Calculated properties

β-Sn (I4_1/amd) by PET-OMAD-S (machine-learned potential) -> bulk modulus 54 GPa; vs measured: bulk modulus = 58.2 GPa (cast)